| Formula | System | Method | q_Bader of the reacting Ti atom at the transition state [e] | q_Bader of the reacting C atom at the transition state [e] | q_Bader of the reacting H atom at the transition state [e] |
|---|---|---|---|---|---|
| clean TiN (100) facet | reaction Mo(cht)(CO)3 → C10H7MoO3* + H* (by C-H scission, on the surface's metal atoms; Mo(cht)(CO)3 = tricarbonyl(cycloheptatriene)molybdenum) at a full inhibitor layer of 3-hexyne (bound by hexyne → C6H9* + ½ H2; 2.8 per nm²), 1.78 nm² cell | r2SCAN+rVV10 | 1.89 | -0.02 | -0.35 |